Computed values

1. reaction of aqueous FeF$_{2}$(H$_{2}$O)$_{4}$ with F⁻ to form FeF$_{3}$(H$_{2}$O)$_{2}$⁻ and 2 H$_{2}$O: ωB97M-V/C-PCM//B3LYP-D4 with no outer waters (remark: the same calculation in ωB97M-V/SMD missed its lab check) log10 K$_{assoc}$ at T = 25 °C 7.3